Computed values

## gas-phase dissociative ionization e⁻ + TeMe(NCO) → TeMe + NCO⁺ + 2 e⁻
r²SCAN-D4//ωB97X-D3(BJ) results
remark: not checked against measurements
0 K thermochemical limit for the reaction: 14.19 eV

## gas-phase dissociative ionization e⁻ + AlMe2(SiMe3) → AlMe(SiMe3)⁺ + CH3 + 2 e⁻
r²SCAN-D4//ωB97X-D3(BJ) results
remark: not checked against measurements
0 K thermochemical limit for the reaction: 8.91 eV

## gas-phase dissociative ionization e⁻ + EtNH2 → CH2NH2 + CH3⁺ + 2 e⁻, parent molecule: ethylamine
CCSD(T)//ωB97X-D3(BJ) results
0 K thermochemical limit for the reaction: 13.29 eV

## reaction CoF₄(g) + e⁻ → CoF₃⁺(g) + F(g) + 2e⁻
CCSD(T)//ωB97X-D3(BJ) results
remark: not checked against measurements; some of this molecule's thresholds have a large triples correction; a ground state's spin is unsure
0 K thermochemical limit for the reaction: 15.03 eV

## gas-phase dissociative electron attachment e⁻ + SnF4(OMe2) → SnF3(OMe2) + F⁻
ωB97M-V//ωB97X-D3(BJ) results
remark: not checked against measurements
0 K thermochemical limit for the reaction: 1.40 eV

## gas-phase dissociative electron attachment e⁻ + SiMe(NC4H8) → Si(NC4H8) + CH3⁻, ligand: pyrrolidino
CCSD(T)//ωB97X-D3(BJ) results
remark: not checked against measurements
0 K thermochemical limit for the reaction: 3.02 eV

## the gas-phase dissociative electron attachment e⁻ + VCl3(OEt) → VCl2(OEt)⁻ + Cl
r²SCAN-D4//ωB97X-D3(BJ) results
remark: not checked against measurements
0 K thermochemical limit for the reaction: 1.76 eV

## dissociative electron capture by gaseous WO₂(OH)₂ to give WO(OH)₂ + O⁻
B2GP-PLYP-D3(BJ)//ωB97X-D3(BJ) results
remark: not checked against measurements
0 K thermochemical limit for the reaction: 5.79 eV